Computed values

amorphous InGaZnO4 of low density (5.53 g/cm³), O atom (bonded to 2 In and 1 Zn; 2.02 Å from the defect) at an O vacancy (charge 0; the missing O was bonded to 3 In and 1 Zn; nearest metals In at 1.7 Å, Zn at 2.0 Å, In at 2.5 Å, In at 2.9 Å and In at 2.9 Å) by r²SCAN (remark: not checked against measurements; a learned potential made the glass; with the core hole its sign may differ) -> initial-state contribution to the O 1s binding energy shift from the average over O atoms in the defect-free film -0.53 eV, O 1s binding energy shift in the initial-state approximation, relative to the same atom without the defect -0.32 eV